DFT results

LuCuO2 (P63/mmc) / r2SCAN meta-GGA / wavenumber of the lowest-lying optical phonon at the Brillouin zone centre (negative if imaginary): 29.26 1/cm / mean clamped-ion dielectric constant: 4.796 / zero-frequency electronic refractive index (directional average): 2.190 / optical anisotropy Δn (ne − no): -0.176
ordered Zn0.5Cd0.5O (No. 123), [001] axis strained uniaxially by +1.2% / MACE-MPA-0 (machine-learned potential) / wavenumber of the lowest-lying optical phonon at the Brillouin zone centre (negative if imaginary): -120.8 1/cm
Pd3Nb2O8 (No. 2) / DFT (PBEsol) / wavenumber of the lowest-lying optical phonon at the Brillouin zone centre (negative if imaginary): 99.44 1/cm
GaAsO4 (No. 65) / SevenNet-0 (machine-learned potential) / wavenumber of the lowest-lying optical phonon at the Brillouin zone centre (negative if imaginary): 124.5 1/cm